Computed values

[PBEsol on HSE06 geometries] beta-Ga₂O₃, Hᵢ-Ti_Ga pair, charge +1, spin 1/2, on the Ga site with 6 O at a mean 2.00 Å, about C1 symmetry, nucleus: Ga with 6 O at 1.93 to 2.09 Å, 3.04 Å from the atom with the most spin: quadrupole coupling eQVzz/h of ⁶⁹Ga = 8.63 MHz, net spin on the atom (in its Voronoi cell) = 0.015 electrons
[r²SCAN on HSE06 geometries] wurtzite GaN, Zn_Ga-In_Ga pair, charge 0, spin 1/2, about Cs symmetry, nucleus: Ga with 4 N at 1.94 to 1.96 Å, 1.94 Å from the atom with the most spin: quadrupole coupling eQVzz/h of ⁶⁹Ga = 8.98 MHz, net spin on the atom (in its Voronoi cell) = -0.005 electrons